First-principles data

At the r²SCAN level, Al2 Mn1 Nb1 [P4/mmm, no. 123] shows a magnetization of 0.59 T and a spin polarization P at the Fermi energy of -29 %.